First-principles data

HSE06 predicts that a W atom occupying a Hf lattice site adjacent to a Mg atom occupying a Hf lattice site in monoclinic hafnium(IV) oxide in P2_1/c (remark: some electrons of W_Hf(-3) may be the host's own) has a binding energy of the complex for n-type limit, E_F = E_c (isolated defects minus complex) of -0.59 eV.